Computed values

MgTiCuZn (F4̄3m, #216), ε_biax = +1% in the (110) plane; HSE; atomic volume: 15.6 Å3/atom
Fr2TlGaCl6 (Fm-3m); r²SCAN; atomic volume: 32.1 Å3/atom
Hf₂TiGeO₈ (Cmm2, #35); r²SCAN; atomic volume: 11.2 Å3/atom
Sr₂PdZnN (P4/mmm, #123); HSE; atomic volume: 21.8 Å3/atom
TiWCu (I4mm, #107); HSE; atomic volume: 14.6 Å3/atom
LuGdO4 (Cm); GGA-PBEsol; atomic volume: 12.6 Å3/atom
Au₄In₇Sb (P4̄3m, #215); r2SCAN+SOC; atomic volume: 23.9 Å3/atom
LaRuNiP₂ (I4̄m2, #119); HSE; atomic volume: 16.7 Å3/atom
Ti₂AuC (R3m, #160); optPBE-vdW; atomic volume: 14.2 Å3/atom
AlBNP (P3m1, #156), ε_[11̄00] = -1%, uniaxial; SCAN; atomic volume: 11.3 Å3/atom
Fe₃CoPd₂ (P4/mmm, #123); MACE-MPA-0 (machine-learned potential); atomic volume: 13.3 Å3/atom
Ni2CuIn4 (I4/mmm); HSE; atomic volume: 17.5 Å3/atom
Ca2CoPt3 (C2/m); PET-OMat-S (machine-learned potential); atomic volume: 18.0 Å3/atom
Mo₃S₃Se₂Te (Cm, #8); GFN1-xTB (tight binding) (remark: doubtful: it relaxed to a cell whose proportions differ from the given one's by over 8%); atomic volume: 18.8 Å3/atom
La2LuY3Bi6 (C2/m); HSE; atomic volume: 32.8 Å3/atom
BaSrZnF₆ (Imm2, #44); GGA-PBEsol; atomic volume: 15.1 Å3/atom